Calculated properties

Compound & Space group & System & Functional & Remark & Result \\
\hline
η2-CuAl & C2/m & dilute Ge solute & r2SCAN meta-GGA & it replaces Al & heat of solution at saturation 0.65 eV; change of volume 1.2 Å³ per solute atom \\
Cu3Al & Pmmn, orthorhombic & palladium dissolved at low concentration & r2SCAN meta-GGA & it replaces Cu & heat of solution at saturation 0.35 eV; change of volume 3.8 Å³ per solute atom \\
ZrTa2C(010) surface & Cmmm, orthorhombic & outermost layer Ta, subsurface ZrC & r2SCAN meta-GGA & - & work function 3.87 eV \\
HgCd2Te3 & Cmc2_1, orthorhombic & H interstitial defect (H_i), growth conditions giving the lowest defect formation energy & r2SCAN+rVV10 with HSE06 band edges & further charges may be stable & formation energy with Fermi level in mid gap 1.56 eV \\
zinc-blende aluminum arsenide & - & diffusion of interstitial Fe, neutral, unpaired electrons: 2 & RPA+ on HSE06's orbitals & - & migration barrier (in all three dimensions) 0.64 eV \\
Y2O3 & - & F migration by the interstitial mechanism, bixbyite, charge -1 & RPA+ on r2SCAN's orbitals & this method missed its lab check & migration barrier (in all three dimensions) 1.97 eV \\
CuAu-I ordered InGaAs2 & P-4m2 & (001) surface, ending in half a plane of Ga over As & r2SCAN+rVV10 & - & outer atoms move out from slab middle (Ga) -1.19 Å \\
BaGaSbO5(10-2) surface & C2/c, monoclinic & outermost layer 2 O, subsurface BaGaSbO, from the bulk band edges & HSE06 hybrid DFT & - & ionization energy 6.89 eV \\